Li3P11 [R3] was studied in diffusion Monte Carlo on cohesion (with LDA's fixed nodes), where its DMC atomization energy per atom equals 3.15 eV per atom.
Within r²SCAN+U+rVV10, Ba2SrY2Cu2PtO10 [C2/m] is found to have a formation energy from the elements of -2.5 eV per atom.
The (221) surface of Gd3AlO6 [Cmc21] was studied in r2SCAN (remark: may be polar), where its surface energy γ equals 1.3 J/m².
Within r2SCAN, Y3Ru2Cd [P4/mmm] is found to have a ρ of 7.38 g/cm³, an energy relative to competing phases of -6 meV per atom and a DOS at the Fermi level of 0.61 per eV per atom.
manganese distannide [I4/mcm] was studied in PBEsol+DMFT at 600 K with a fixed double counting, where its DMFT magnetic-ion character of the band-edge states (lesser of the two edge values, 0 if there is no gap or a broad band defines it) equals 0.00 % and its mean persistent Mn moment (DMFT) equals 2.90 μ_B.
Within G0W0 with the Bethe-Salpeter equation (from r²SCAN), monoclinic aluminium niobate (remark: estimated for the indirect exciton, with the direct one at 4.91 eV) is found to have a calculated optical energy gap from BSE on top of G0W0 of 4.69 eV.
Within r2SCAN, Ni2Co2MgY(211) [Imm2] is found to have a surface energy γ of 1.7 J/m².
Ti6Ge5 [Ibam] was studied in derived from the RPA on the volume (on r²SCAN's orbitals), where its theoretical density from the RPA equilibrium volume equals 6.187 g/cm³.
pyroxene-type GaBiO3 was studied in r²SCAN+rVV10, where its total magnetic moment per atom equals 0.0 μB/atom.
Within HSE06, H5IO6 [P21/c] is found to have a calculated lowest direct bandgap of 4.75 eV.
AlLiRb2F6(111) [Fm-3m] was studied in r2SCAN (remark: may be polar), where its surface energy γ equals 0.8 J/m².
CoGdC(100) [P4_2/mmc] was studied in r2SCAN, where its vacuum work function equals 2.6 eV.
Within PBEsol, Au3Ag2(100) [P4/m] is found to have a vacuum work function of 4.9 eV.
pyrochlore thulium stannate was studied in r2SCAN (remark: 4f moments left out), where its total magnetic moment per atom equals 0.0 μB/atom.
Ba3SiS5 [Pnma] was studied in r2SCAN, where its shear elastic modulus equals 23 GPa and its elastic modulus equals 58 GPa.
Within r2SCAN, the (10-10) surface of ThSi2 [P6/mmm] is found to have a surface energy γ of 1.0 J/m².
Ti2CuO5 [C2/c] was studied in r²SCAN+U, where its maximum local magnetic moment equals 0.71 μ_B, its net magnetization equals 0.00 T and its magnetic energy difference ΔE = E_other − EFM (lowest-energy other order) equals -13 meV per magnetic atom.
Within r2SCAN, TaSiAs [P4/nmm] is found to have a shear elastic modulus of 109 GPa and an elastic modulus of 269 GPa.
Within r²SCAN+rVV10, Al5As3Se3 [Pmm2] is found to have a formation energy from the elements of -0.8 eV per atom.
Within r2SCAN, Ni3MgH6(13-41) [R-3m] (spin polarization neglected) is found to have a surface energy γ of 0.4 J/m².
Ga8CoSm2(112) [P4/mmm] (spin polarization neglected) was studied in r2SCAN, where its vacuum work function equals 3.9 eV.
Within rev-vdW-DF2, BiSbTe3 [R3m] is found to have a calculated band gap Eg of 0.1 eV.
NbTi8 [C2/m] was studied in r2SCAN, where its formation energy from the elements equals 0.0 eV per atom.
CoHPO3·H2O [Pca2_1] was studied in r²SCAN+U+rVV10, where its compression modulus equals 54 GPa.